DFT results

When tetragonal Cs2SiAs2 (P4_2/mcm, No. 132) is calculated with HSEsol, the computed smallest valence-to-conduction band separation at the same k-point is 1.86 eV, the computed E_gap with SO coupling is 1.51 eV, the ρ is 4.21 g/cm^3 and the signed distance to the hull of all other phases (positive above) is 46 meV/atom.

When Ge2Se3 (amorphous) is measured, the optical gap is 1.8 eV. When trigonal Ge2Se3 (P-31m, No. 162) is calculated with HSE, the computed smallest valence-to-conduction band separation at the same k-point is 2.50 eV, the computed E_gap with SO coupling is 2.41 eV, the ρ is 3.88 g/cm^3 and the signed distance to the hull of all other phases (positive above) is 10 meV/atom.

We ran HSE on orthorhombic Cs2HfTe3 (Cmcm, No. 63) and found that its computed smallest valence-to-conduction band separation at the same k-point is 1.59 eV and its computed E_gap with SO coupling is 1.51 eV.

We ran r2SCAN+rVV10 on trigonal CsY5Ni4Bi4Te2 (P3m1, No. 156) and found that its computed smallest valence-to-conduction band separation at the same k-point is 0.80 eV.

When monoclinic (COS)(CO2)5 (P2_1, No. 4) is calculated with HSE, the computed smallest valence-to-conduction band separation at the same k-point is 6.39 eV.

In the lab, BeTe (F-43m) shows a smallest direct gap of 4.1 eV (298 K). When wurtzite BeTe is calculated with r²SCAN, the computed smallest valence-to-conduction band separation at the same k-point is 3.20 eV.

We ran r2SCANh on orthorhombic CdSe2 (Pbca, No. 61) and found that its computed smallest valence-to-conduction band separation at the same k-point is 1.44 eV, its computed E_gap with SO coupling is 1.25 eV, its ρ is 5.95 g/cm^3 and its signed distance to the hull of all other phases (positive above) is 69 meV/atom.

As measured, BaCu2SnS4 (phase not stated) has a band gap of 2.0 eV (approximate experimental value). As measured, BaCu2SnS4 (trigonal, P31) has a band gap of 1.96 eV and a density of 4.532 g/cm³ (directly measured density). When orthorhombic BaCu2SnS4 (Ama2, No. 40) is calculated with HSE, the computed smallest valence-to-conduction band separation at the same k-point is 2.11 eV, the computed E_gap with SO coupling is 2.08 eV, the ρ is 4.48 g/cm^3 and the signed distance to the hull of all other phases (positive above) is -42 meV/atom.

When triclinic LiLa5Si4ON10 (P1, No. 1) is calculated with HSE, the computed smallest valence-to-conduction band separation at the same k-point is 3.47 eV and the computed E_gap with SO coupling is 3.41 eV.

Experiment gives As2Te3 (monoclinic, C2/m) a band gap of 1.0 eV (0 K). When rhombohedral As2Te3 is calculated with HSE, the computed smallest valence-to-conduction band separation at the same k-point is 0.56 eV.

We ran HSE06+D3 on tetragonal Cs8Li5Cu3Te8 (P-4m2, No. 115) and found that its computed smallest valence-to-conduction band separation at the same k-point is 2.20 eV, its computed E_gap with SO coupling is 1.85 eV, its ρ is 5.20 g/cm^3 and its signed distance to the hull of all other phases (positive above) is 21 meV/atom.

When tetragonal Cs2Sr3Ti4O11F2 (I4/mmm, No. 139) is calculated with HSE, the computed smallest valence-to-conduction band separation at the same k-point is 3.62 eV.